DFT results

Calculations on Cs$_{2}$ZnI$_{4}$ (space group Pnma, No. 62) with r2SCAN+rVV10 shifted to the HSE06 gap yield a refractive index in the long-wavelength limit of 1.87, an electronic part of the relative permittivity (ε$_{el}$) of 3.51, a RI at 589 nm of 1.93, a static electronic birefringence of 0.016, a Δn at 589 nm of 0.017 and an Abbe number V$_{d}$ of 23.